Calculated properties

Calculations on the reaction La-O-H* + TiCl4 → La-O-TiCl3* + HCl (next cycle's ligand exchange; following O-H* + LaCp3 → O-La(C5H5)2* + CpH and then O-La(C5H5)2* + H2O → O-La(C5H5)(OH)* + CpH and then O-La(C5H5)(OH)* + H2O → O-La(OH)2* + CpH; the grafted La is bonded to two O and two OH of the surface) on α-cristobalite SiO2(101) with 4.9 single silanols per nm² (1.63 nm² cell) with transition-state theory on r2SCAN+rVV10 (remark: this method missed its lab check on barriers; a lower path may exist; the products lie above the transition state; the starting surface has a lower form) yield a base-10 log of the elementary-step rate constant, in s⁻¹, from the adsorbed initial state at 100 °C of 4.6, a base-10 log of the elementary-step rate constant, in s⁻¹, from the adsorbed initial state at 200 °C of 6.4, a base-10 log of the elementary-step rate constant, in s⁻¹, from the adsorbed initial state at 300 °C of 7.6 and a base-10 log of the elementary-step rate constant, in s⁻¹, from the adsorbed initial state at 400 °C of 8.4.